CdSc2CSn (space group P4/mmm, tetragonal) was studied in GGA-PBEsol, where its B0 equals 100 GPa.